Calculated properties

We ran r²SCAN on Si at the Ga position next to Cd at the Ga position in wurtzite gallium(III) nitride (P6_3mc) (charge 0, C1 symmetry, local vibrational mode: the 8th highest of 10 found about its light atoms, in a phonon gap) (remark: the defect has a further local mode, which wasn't calculated) and found that its angle between the c axis and the displacement of the defect Si atom is 71 °.